Simulation summary

Compound & Space group & Case & Method & Remark & Result \\
\hline
alpha-quartz silica & - & C substitutional on Si, charge -1, spin 1/2, about C1 symmetry, nucleus: O with 1 C at 1.33 Å and 1 Si at 1.60 Å, 1.33 Å from the atom with the most spin & PBEsol on HSE06 geometries & this charge is never the stable one & ¹⁷O A$_{iso}$ -88.7 MHz; anisotropic part b of the ¹⁷O hyperfine interaction (A∥ = a$_{iso}$ + 2b) -12.7 MHz; ¹⁷O nuclear quadrupole coupling e²Qq/h -9.75 MHz; Voronoi spin population of the atom 0.088 electrons \\
a-In–Ga–Zn–O with cation ratio In:Ga:Zn = 4:1:1 & - & O atom (of those within 4 Å) whose 1s level changes most at an O vacancy holding two H (charge 0) & r2SCAN meta-GGA & such values missed their lab check; a learned potential made the glass; some sites include a lasting rearrangement of the glass & mean absolute nuclear quadrupole coupling constant C_Q of oxygen-17 across 4 sites 3.78 MHz; minimum absolute nuclear quadrupole coupling constant C_Q of oxygen-17 among 4 sites 2.72 MHz; greatest magnitude of C_Q = e²qQ/h for ¹⁷O among 4 sites 4.49 MHz; 1σ variation over 4 sites in the unsigned ¹⁷O NMR quadrupolar coupling C_Q 0.82 MHz \\
m-HfO$_2$(001) on a-SiO$_2$ & - & O atom (bonded to 1 Si at 1.59 Å and 1 Hf at 1.99 Å with an angle of 130°; bonded to the added Hf; 1.9 Å into the amorphous SiO2 from the interface) at interstitial Hf (charge +4; 1.4 Å into the amorphous SiO2 from the interface) in a stack & HSE06 ΔSCF & atoms' shifts narrowly missed their lab check; one small model of the interface; includes a wider rearrangement of the stack; atoms move off their sites & ΔBE (O 1s, same atom, with defect minus without) 0.37 eV \\
amorphous Si$_3$N$_4$ with surface densities of 4.3 NH$_2$ and 4.3 NH per nm² & - & reaction Ru(tmm)(CO)3 → Ru(tmm)(CO)2* + CO (Ru(tmm)(CO)3 = tricarbonyl(trimethylenemethane)ruthenium) at a full inhibitor layer of pivalic acid (bound by tBuCOOH + NH2* → C5H9O2* + NH3; 3.4 per nm²), less one molecule per cell,, 1.16 nm² cell, gas at 10 Pa & transition-state theory on optB88-vdW//r2SCAN+rVV10 & not checked against measurements; an unconfirmed saddle; its edge-sharing tetrahedra may be unusually reactive; one patch of a glass that a learned potential made; the slab has a lower form; with estimated vibrations & log10(r$_{net}$ / s⁻¹) per site at 150 °C, competing reactions neglected -22.7; log10(r$_{net}$ / s⁻¹) per site at 250 °C, competing reactions neglected -18.4; log10(r$_{net}$ / s⁻¹) per site at 350 °C, competing reactions neglected -15.4 \\
scandium trialuminide (Al$_3$Sc) & - & [11$\bar{2}$]-oriented open step edge on the (111) face, L12 structure, unreconstructed, one layer high, from the vicinal (132) surface with terraces 5.8 Å wide, second lowest-energy edge termination in PBEsol at midway chemical potentials, whose least coordinated atom is Al with 6 neighbours, with 0.33 fewer Sc atoms per period than the crystal and its terraces would have, mean over the Al atoms with 6 neighbours within 3.46 Å & DFT (PBEsol) & - & outward displacement from the bulk position normal to the vicinal surface -0.04 Å; average bond length change relative to bulk -2.0 % \\
BP & F-43m & 90° Shockley partial, Burgers vector 1/6⟨112⟩, line along ⟨110⟩, glide plane (111), core structure: glide set, with the double-period reconstruction, dipole array with cores 16 Å apart & HSE06 on r2SCAN geometries & not checked against measurements & total energy per unit length of dislocation line, E$_{core}$ + E$_{el}$ + E$_{SF}$, B/P core average 1.082 eV/Å \\
second reaction intermediate (IM2) in the aqueous-phase Si–O scission of the SiO$_2$ model cluster Si(OSiH$_3$)$_3$-OH by H$_3$PO$_4$ & - & 3 further explicit waters, etchant at 1 mol/L, associative path; at this point: adduct & B3LYP-D4/C-PCM & - & internuclear distance of the scissile Si–O bond to the leaving group 2.002 Å \\
clean (111) surface of copper & - & reaction Hf(NEtMe)4 → C12H31HfN4* + H* (by C-H scission; Hf(NEtMe)4 = tetrakis(ethylmethylamido)hafnium) at a full inhibitor layer of ethanol (bound by EtOH → C2H5O* + ½ H2; 4.7 per nm²), 1.48 nm² cell & rev-vdW-DF2//r2SCAN+rVV10 & not checked against measurements; an unconfirmed saddle; the inhibitors move aside, over an unknown barrier & transition-state energy referenced to the reactants at infinite separation 1.15 eV; ΔE‡ (from the adsorbed state) 1.78 eV; change in transition-state energy on inhibition, inhibited minus uninhibited, most favourable site on each surface 1.90 eV \\
an isolated pair of neutral Ni and Tl atoms & - & lowest electronic state found, classical scattering by the repulsive part of the potential, Tl striking Ni at rest, by laboratory energy & scalar-relativistic r2SCAN & not checked against measurements & nuclear stopping cross section at 448 eV 726 eV Å²; nuclear stopping cross section at 1345 eV 1390 eV Å²; nuclear stopping cross section at 4482 eV 2600 eV Å²; nuclear stopping cross section at 13446 eV 4360 eV Å² \\
InGaZnO$_4$ (amorphous, low density, 5.53 g/cm³) & - & O atom (neighbours Ga at 1.86 Å (which has 4 O), Zn at 1.96 Å (4 O), Zn at 2.00 Å (4 O), Zn at 2.24 Å (4 O); 2.81 Å from the defect) at interstitial H (charge -1; as H on metal; nearest metals Zn at 1.6 Å, Ga at 2.0 Å, Zn at 3.0 Å, Zn at 3.1 Å and In at 3.2 Å) & LAK ΔSCF on r2SCAN geometries & not checked against measurements; a learned potential made the glass; usually not the lowest form at this charge; without the cell's charged background, about 0.2 eV higher per unit of positive charge & ΔBE(O 1s) relative to the O mean in the defect-free film 0.17 eV \\
pristine ruthenium (0001) substrate & - & C atom (in C6H18N3Si; bonded to 3 H and N; C-N 1.48 Å; one of 5 alike) of reacted SiH(NMe2)3 (split into C6H18N3Si (on Ru) and H (on Ru)), coverage 0.99 per nm² & r2SCAN+rVV10 & other products may be lower & minimum bond distance r$_{min}$(C–H) 1.09 Å; d$_{max}$(C–H) 1.10 Å; perpendicular height above the outermost heavy atom of the adsorbate-free substrate 2.8 Å \\
CH$_3$NCH(a) → CH$_3$N(a) + CH(a) on the molybdenum (110) surface & - & - & harmonic transition-state theory on r2SCAN+rVV10//rev-vdW-DF2 & the same calculation in rev-vdW-DF2 missed its lab check on barriers & base-10 logarithm of the forward reaction rate constant in s⁻¹ at 200 °C 4.6; base-10 logarithm of the forward reaction rate constant in s⁻¹ at 300 °C 6.1; base-10 logarithm of the forward reaction rate constant in s⁻¹ at 400 °C 7.2; base-10 logarithm of the per-site reverse rate constant in s⁻¹ at 300 °C and unit coverages -4.7 \\
the gas-phase oxidative addition RhH(CO)3 + NH3 → RhH2(NH2)(CO)3 & - & - & transition-state theory with Eckart tunneling on PW6B95-D3(BJ)//ωB97X-D3(BJ) & the same calculation in ωB97M-V missed its lab check on rates; may be far slower at low pressure & log₁₀ of the rate coefficient in cm³ molecule⁻¹ s⁻¹ at 100 °C in the high-pressure limit -35.9; log₁₀ of the rate coefficient in cm³ molecule⁻¹ s⁻¹ at 200 °C in the high-pressure limit -31.1; log₁₀ of the rate coefficient in cm³ molecule⁻¹ s⁻¹ at 300 °C in the high-pressure limit -27.9; log₁₀ of the rate coefficient in cm³ molecule⁻¹ s⁻¹ at 400 °C in the high-pressure limit -25.7 \\
rock salt Al0.67Sc0.33N with In on 12.5% of the cation sites & - & stress-free, one quasi-random Al26Sc16In6N48 cell & DFT (PBEsol) & the same calculation in r2SCAN+rVV10 missed its lab check & energy above the wurtzite phase 109.4 meV per formula unit \\
tetragonal (P42/nmc) ZrO2 with Sn on 3.12% of the cation sites & - & stress-free, one quasi-random Zr31SnO64 cell & DFT-LDA & not checked against measurements & pseudocubic lattice parameter, shortest axis 5.033 Å; intermediate pseudocubic lattice constant 5.033 Å; pseudocubic long-axis length 5.115 Å \\
reaction TaHCl$_4$* + H* → TaCl$_4$* + H$_2$* on Al-terminated Al$_3$Ta(110) & - & - & harmonic transition-state theory on rev-vdW-DF2 & this method missed its lab check on barriers; the program warned about an electronic state & base-10 logarithm of the per-site reverse rate constant in s⁻¹ at 300 °C and unit coverages -0.7 \\
zincblende gallium phosphide & - & Ga vacancy next to a H interstitial defect, charge 0, C3v symmetry, local vibrational mode: the highest of 2, mainly a stretch of P-H & r2SCAN meta-GGA & a nearby empty level may soften the modes too much & harmonic vibrational frequency 2391 1/cm; harmonic mode frequency ω (64-site supercell, Brillouin zone sampled at one point) 2355 1/cm; harmonic wavenumber with deuterium substituted for the hydrogen atom of the defect 1717 1/cm \\
the Σ53 (720)[001] symmetric tilt grain boundary in fcc Al & - & - & LAK + Landauer transport & the same calculation in r2SCAN missed its lab check & RA 0.332 fΩ m²; mean electron reflection probability 31.9 %; Landauer conductance per unit area 0.9623 ×10¹⁵ S/m² \\
an adlayer of CN on Si-terminated MnP-type RhSi(011) (axes b < a < c) & - & 1.58 nm² cell & RPBE//rev-vdW-DF2 & not checked against measurements; the surface itself rearranges; at best metastable in rev-vdW-DF2; may be far too high, as forms that rebuild the surface were set aside & coverage-dependent average formation energy per adsorbate, θ = 12.6 nm⁻², relative to CH$_4$, NH$_3$ and H$_2$ in the gas phase 3.86 eV \\
formation of CH$_2$CC* and H* from CH$_2$CCH* on the Mo/N-terminated β-Mo$_2$N(001) slab & - & - & harmonic transition-state theory on optB88-vdW//rev-vdW-DF2 & the same calculation in rev-vdW-DF2 missed its lab check on barriers; the program warned about an electronic state & base-10 logarithm of the forward reaction rate constant in s⁻¹ at 200 °C 10.5; base-10 logarithm of the forward reaction rate constant in s⁻¹ at 300 °C 10.9; base-10 logarithm of the forward reaction rate constant in s⁻¹ at 400 °C 11.2; base-10 logarithm of the per-site reverse rate constant in s⁻¹ at 300 °C and unit coverages 8.8 \\
CH$_3$CH$_2$CH$_2$CH_ad → CH$_3$CH$_2$CH$_2$C_ad + H_ad on TiSi$_2$(021) (C49 phase, Si termination, axes b > c > a) & - & - & optB88-vdW//rev-vdW-DF2 & not checked against measurements & reaction energy for separately adsorbed reactants and products -0.25 eV \\
the gas-phase ligand exchange MoO2Br2 + SiH2I2 → MoO2BrI + SiH2BrI & - & - & ωB97M-V//ωB97X-D3(BJ) & not checked against measurements & singlet TS enthalpy relative to isolated reactants (T = 298 K) 95.7 kJ/mol \\
Pca2_1 HfO$_2$ (001) slab in vacuum (6 cation layers) & - & polar axis c, with 2 × (OH⁻ added on the positive face and H⁺ added on the negative face) per 26 Å² cell, faces named by its polarization as cut & r2SCAN+rVV10 & not checked against measurements; the film left that phase as it relaxed, and what it became depends on the search & average Bader charge on the cations of cation plane 1, counting from the surface with positive polarization charge 2.64 e; average Bader charge on the cations of cation plane 2, counting from the surface with positive polarization charge 2.65 e; average Bader charge on the cations of cation plane 3, counting from the surface with positive polarization charge 2.65 e; average Bader charge on the cations of cation plane 4, counting from the surface with positive polarization charge 2.65 e; average Bader charge on the cations of cation plane 5, counting from the surface with positive polarization charge 2.65 e; average Bader charge on the cations of cation plane 6, counting from the surface with positive polarization charge 2.64 e \\
sinoite (disilicon dinitride oxide) & - & diffusion of interstitial B, path: the lowest for long-range travel within one plane, charge -1 & DFT (PBEsol) & not checked against measurements & migration energy 3.19 eV; migration volume ΔV$_m$ = ∂E$_m$/∂P -2.1 Å³; slope of migration energy vs. tensile biaxial strain in the (001) plane 123 meV/%; slope of the hopping barrier versus tensile strain for uniaxial loading along [100] 43 meV/% \\
bare Si(100), with buckled dimers (p(2×2)) & - & one impact of a neutral 25 eV Ar atom, incident along the normal, on a line that passes 1.79 Å from Si at the top and 0.84 Å from Si 1.4 Å below the top, slab at 0 K, depths below the host's highest atom, negative above it & r2SCAN molecular dynamics & one trajectory, not a mean & projectile depth position (t = 36.9 fs) 0.26 Å; projectile depth position (t = 40.2 fs) 0.48 Å; projectile depth position (t = 78.7 fs) 1.25 Å; projectile depth position (t = 180.7 fs) 0.26 Å; projectile depth position (t = 297.7 fs) -1.67 Å; projectile depth position (t = 378.7 fs) -3.31 Å \\
ZrO$_2$ (polar orthorhombic Pca2₁) doped with Ca on 3.12% of the cation sublattice and charge-balanced by vacancies on 1.56% of O sites & - & (001) film at +3% biaxial strain, one quasi-random Zr31CaO63 cell & r2SCAN+rVV10 & - & crystal volume per cation-sublattice site 35.55 Å³; ⟨δ$_{polar}$⟩ of the anions from fluorite sites 0.230 Å; mean in-plane stress (tensile positive) 10.5 GPa \\
zinc-blende SiGe & F-43m & vacancy of Si, an ordered alloy, charge -3, spin 1/2, about C2v symmetry, nucleus: Si with 4 Ge at 2.40 to 2.43 Å, 2.43 Å from the atom with the most spin, mean of 4 alike & HSE06 hybrid DFT & the isotropic part lacks core polarization & ²⁹Si HFC A$_{xx}$ (principal value of smallest magnitude) -1.55 MHz; ²⁹Si principal hyperfine coupling constant (intermediate in magnitude) -2.66 MHz; largest-magnitude principal value of the ²⁹Si hyperfine tensor -6.83 MHz \\
Pca2₁ HfO$_2$ with La on 6.25% and Mo on 3.12% of the cation sites & - & stress-free, one quasi-random Hf29La2MoO64 cell, single domain, axis 1 the long one and 3 along the polarization as counted from fluorite & HSE06 hybrid DFT & not checked against measurements & elastic stiffness C$_{11}$ 258 GPa; elastic stiffness C$_{22}$ 367 GPa; elastic stiffness C$_{33}$ 372 GPa; elastic stiffness C$_{23}$ 115 GPa; elastic stiffness C$_{13}$ 72 GPa; elastic stiffness C$_{12}$ 93 GPa \\
monoclinic zirconia & P2$_1$/c & Si substitutional on Zr, net spin 1 μB at charge +1 and 0 μB at charge 0, in a metastable form at charge +1 & HSE06 hybrid DFT & from an extrapolated curve; such barriers missed their lab check, and real ones can be far lower & Marcus barrier for electron capture in charge state +1 1.87 eV \\
wurtzite-phase AlN in which 12.5% of the cations are replaced by magnesium and 12.5% by hafnium, with the substituents filling neighboring basal cation layers one by one & - & stress-free, Al36Mg6Hf6N48 cell, single domain & HSE06 hybrid DFT & the same calculation in r2SCAN+rVV10 missed its lab check & piezo coefficient d33 6.0 pm/V; piezo coefficient d31 -2.5 pm/V; piezo coefficient d15 -5.3 pm/V; effective d33,f of a film clamped by its substrate, along c 4.17 pm/V \\
bare W(110) & - & reaction [C2H3O2]* + Zr(NMe2)4 → NMe2* + [C2H3O2]Zr(NMe2)3* (Zr(NMe2)4 = tetrakis(dimethylamido)zirconium) at a full inhibitor layer of acetic acid (bound by AcOH → C2H3O2* + ½ H2; 7.4 per nm²), 1.48 nm² cell & optB88-vdW//r2SCAN+rVV10 & not checked against measurements; from a constrained structure, not a true saddle & transition-state energy referenced to the reactants at infinite separation 6.79 eV; ΔE‡ (from the adsorbed state) 7.57 eV \\
Si4O5N2 on Si(001) & - & Si dangling bond (backed by three Si, a model of the Pb1 centre) with added SH near the interface, 1.1 Å into the Si from interface 2 & TASK & one site in one model; one charge is only metastable; a lower structure may be missing; the same calculation in HSE06 missed its lab check & defect level (+1/0) above E$_V$ of silicon -0.53 eV \\